Calculated properties

According to DFT-r2SCAN, a neutral missing Hf atom (site 1 of 3) in orthorhombic TiHf3N4 (space group Pmm2, no. 25) (32-atom supercell, referenced to the pure elements) (remark: doubtful: it includes the strain energy of another functional's geometry) has an E_f of 3.92 eV.

According to r²SCAN+rVV10, a neutral missing Se atom in hexagonal MoSeTe (space group P6_3mc, no. 186) (24-atom supercell, referenced to the pure elements) (remark: doubtful: it includes the strain energy of another functional's geometry) has an E_f of 3.45 eV.